Calculated properties

compound & space group & case & theory & closest B-V contact [Å] & closest B-N contact [Å] & distance from B to the nearest occupied ideal V lattice site [Å] & distance from B to the nearest N vacancy [Å] \\
\hline
vanadium nitride V$_{2}$N & P-31m & interstitial boron (B$_{i}$), preferred site, B with 6 V and 1 N as neighbors, host N displaced from regular lattice positions & r²SCAN & 2.00 & 2.51 & 1.88 & 2.1 \\